| Compound | Space group | System | Functional | Remark | Result |
|---|---|---|---|---|---|
| GaN (gallium nitride) | - | Zn_{Ga}, μ_tot(q = 0) = 1 μB, μ_tot(q = -1) = 0 μB | r²SCAN | depends on the cell's size; from an extrapolated curve; such barriers missed their lab check, and real ones can be far lower | classical barrier for hole capture at charge state -1 (configuration-coordinate diagram) 0.00 eV |
| a-InGaZnO4 (cooling rate 3 K/ps) | - | Zn atom (bonded to 4 O; 3.16 Å from the defect) at an O vacancy holding one H (charge +1; as H on metal; the missing O was bonded to 2 Ga and 1 Zn; nearest metals Ga at 1.8 Å, Ga at 2.0 Å, Zn at 2.7 Å, Zn at 2.9 Å and Zn at 3.2 Å) | r²SCAN | not checked against measurements; a learned potential made the glass; without the cell's charged background, about 0.2 eV higher per unit of positive charge; with the core hole its sign may differ | initial-state Zn 1s core-level binding energy shift relative to the Zn average in the defect-free film 0.01 eV; initial-state Zn 1s core-level binding energy shift relative to the same atom in the defect-free structure 0.02 eV |
| gas-phase ligand exchange Ti(CH3CH(CH3)O)4 + AlH3 → TiH(CH3CH(CH3)O)3 + AlH2(CH3CH(CH3)O) | - | - | ωB97X-D3(BJ) | - | interatomic distance R(Ti-H) of the newly created bond in the first product 1.70 Å; MBO of the newly formed Ti–H bond in product 1 0.95; Ti Hirshfeld charge (first product) 0.54 e; new Al–O bond length in the second product 1.69 Å; Mayer bond order (MBO) of the newly formed Al–O bond in the second product 1.18; q_Hirshfeld(Al) in product 2 0.55 e |
| otherwise H-covered 3C-SiC(001)-2×1 | - | reaction C2H2(g) → C2H2* (addition to dangling bonds; one C atom bonds to each site) at the two atoms of one dimer (bare Si and bare Si), 1.52 nm² supercell | rev-vdW-DF2//r²SCAN+rVV10 | not checked against measurements | energy of the product relative to the separated reactants -3.29 eV |
| O-precovered Ru(0001) (11.8 O per nm²) with adsorbed RuCl | - | supercell area of 1.02 nm² | r²SCAN+rVV10//rev-vdW-DF2 | the same calculation in rev-vdW-DF2 missed its lab check on clean surfaces | reaction energy of formation from solid ruthenium, gaseous HCl and gaseous H2 0.90 eV; change in adsorption energy relative to the clean surface (positive = weaker binding) 1.28 eV |
| AlN (aluminum nitride) | - | Na_{Al}, lowest-energy configuration for each charge state | HSE06 | not checked against measurements | min eig(Pij), elastic dipole tensor, q = -2, EF − E_VBM = 0 (positive for expansion) -0.7 eV; second-largest principal value of the elastic dipole tensor Pij at q = -2 with the Fermi level at the valence band edge (positive sign for expansion) 22.4 eV; highest elastic dipole principal value for the defect with charge -2, Fermi level at the top of the valence band (expansion positive) 22.4 eV |
| gas-phase dissociation Ti(NCO)(OMe)3⁻ → Ti(NCO)(OMe)2⁻ + OCH3 | - | - | ωB97M-V//ωB97X-D3(BJ) | not checked against measurements; a ground state's spin is unsure | energy change on dissociation at 0 K 4.30 eV |
| SiO2 (amorphous, 4.1 surface OH per nm²) | - | C atom (in CH3; bonded to 3 H, and to Si of the surface) of reacted AlMe2(OiPr) (split into C4H10AlO (on O) and CH3 (on Si)), θ = 0.69 nm⁻² | r²SCAN ΔSCF on r²SCAN+rVV10 geometries | its lab check passed, but had no case like this; one small patch, and a learned potential made the glass; the surface is metastable, as it has a lower form; other products may be lower | C 1s core ionization energy (relative to the vacuum level of the surface with no adsorbate, calibrated using one experimental peak) 290.16 eV |
| otherwise H-covered Si(001)-2×1 | - | band of the umbrella of SiH3 bonded to Si (mixed with the umbrella of SiH3 bonded to Ge; one mode per cell) at the reacting site after the step Si2H6(g) → SiH3* + SiH3* (at neighbouring atoms of two dimers in one row (bare Si and bare Ge)), 2.4 nm² cell | PBEsol | the product may have lower forms | harmonic frequency 812 cm⁻¹ |
| an O vacancy with added H near the interface of amorphous HfO2 on amorphous In2O3 | - | 1.3 Å into the amorphous In2O3 from interface 1 | r²SCAN | one site in one model; a nearby site is lower; a lower state of another sort isn't counted; a lower structure may be missing; the passivant doesn't stay bonded at the defect; its depth differs with its charge; not checked against measurements | binding energy (positive if bound) relative to interstitial H 4.9 Å into the amorphous In2O3, Fermi level at the VBM of amorphous In2O3 -0.48 eV; binding energy of H relative to interstitial H at 4.9 Å into the amorphous In2O3, positive for bound, EF at the a-In2O3 midgap -0.48 eV; binding energy versus interstitial H 4.9 Å into amorphous In2O3, positive if bound, n-type limit with EF at the a-In2O3 CBM -0.48 eV |
| clean Ru(0001) vs. amorphous SiO2 with 4.1 OH/nm² | - | initial uptake of tricarbonyl(1,3-cyclohexadiene)ruthenium after the inhibitor trimethoxy(propyl)silane (100 Pa; a full layer wherever it stays), precursor supplied at 10 Pa | transition-state theory on rev-vdW-DF2//r²SCAN+rVV10 (no better than guessing on published processes) | this method missed its lab check on sticking probabilities; first steps on ideal surfaces, not a film's selectivity; one patch of a glass that a learned potential made; the limits are for a further step that takes 1 s or no time; the slab has a lower form; this approach missed its lab check on selectivity; uptake on Ru(0001) is rough; uptake on SiO2 may be too low | lower bound on the uptake rate on Ru(0001) relative to that on SiO2 at 150 °C, as log10 -13.8; lower bound on the uptake rate on Ru(0001) relative to that on SiO2 at 250 °C, as log10 -11.3; lower bound on the uptake rate on Ru(0001) relative to that on SiO2 at 350 °C, as log10 -9.5; upper bound of log_10(r_Ru(0001)/r_SiO2), r = uptake rate, at 150 °C -4.5; upper bound of log_10(r_Ru(0001)/r_SiO2), r = uptake rate, at 250 °C -1.9; upper bound of log_10(r_Ru(0001)/r_SiO2), r = uptake rate, at 350 °C -1.9 |
| zinc-blende boron phosphide | F-43m, no. 216 | F_{P}, neutral, F relaxed off-center | HSE06 | from a small supercell, whose images affect the defect strongly | minimum fluorine–boron separation within the combined coordination environment of F and its starting site 1.44 Å; F–B bond-stretching force constant (closest B atom among the neighbours of F and of its original site) 15.6 eV/Å²; interatomic distance from F to each of its 2nd to 4th nearest B among the neighbours of F and of its original site 2.44 Å; stretching constant k(F–B) for the 2nd–4th nearest B among atoms neighboring F or its starting site 0.1 eV/Å² |
| gas-phase dissociative electron attachment e⁻ + Bi(vinyl) → Bi + C2H3⁻ | - | - | ωB97M-V//ωB97X-D3(BJ) | not checked against measurements | 0 K thermochemical threshold energy 1.49 eV |
| Cu(111) (clean surface) | - | reaction Hf(NMe2)4 → C8H23HfN4* + H* (by C-H scission; Hf(NMe2)4 = tetrakis(dimethylamido)hafnium) at a full inhibitor layer of hexafluoroacetylacetone (enol) (bound by Hhfac → C5HO2F6* + ½ H2; 2.7 per nm²), surface cell area 1.48 nm² | r²SCAN+rVV10 | the inhibitors move aside, over an unknown barrier | length of the reacting C–H bond in the transition-state structure 1.69 Å; length of the reacting H–Cu bond in the transition-state structure 1.76 Å; length of the reacting C–Cu bond in the transition-state structure 2.94 Å |
| hydrogenated amorphous Si network (H12Si108) in which 10% of the atoms are H | - | reaction Si-Si + H2O → Si-OH + H-Si of one molecule with one Si-Si bond, minimum over the sampled bonds of this type | PBE0-D3(BJ) on r²SCAN+rVV10 geometries | barely checked against measurements; a learned potential made the glass; some cells of the glass have a lower form; probably about 0.2 eV too low, to judge by coupled cluster on molecules | saddle-point energy (isolated molecule + pristine glass taken as zero) 0.49 eV |
| gaseous NbCl5 in the saturated vapor over solid Nb2Cl10 | - | molecular crystal, space group C2/m, 3 formula units per primitive cell | r²SCAN+rVV10//rev-vdW-DF2 | the same calculation in rev-vdW-DF2 missed its lab check on differences between like compounds; melting and decomposition are ignored | mole fraction in the saturated vapor at a total pressure of 1 Torr 1 |